When TiFeNiAl (space group #216) (+1.5% biaxial strain in the (001) plane) is calculated with DFT (LDA), the D(E) averaged from about 0.2 eV below to about 0.2 eV above EF is 0.772 states/eV per atom, the average electron speed at the Fermi level is 2.841 10⁵ m/s, the maximum local spin moment is 0.000 μ_B, the elastic strain energy is 2.735 meV per atom, the avg. in-plane stress (+ = tension) is 2.864 GPa and the spin polarization near the Fermi level is 0.52 %. We ran DFT (r2SCAN) on SrAgLiSi2 (space group #119) (on the lattice of SrAgCuSi2) and found that its D(E) averaged from about 0.2 eV below to about 0.2 eV above EF is 0.334 states/eV per atom, its intraband plasma frequency ωp (isotropic average) is 4.973 eV, its ħω_p,ab is 4.558 eV, its c-axis Drude plasma frequency is 5.714 eV, its bulk resistivity × MFP, directional mean is 14.52 10⁻¹⁶ Ω m² and its bulk resistivity × MFP, basal plane is 16.86 10⁻¹⁶ Ω m².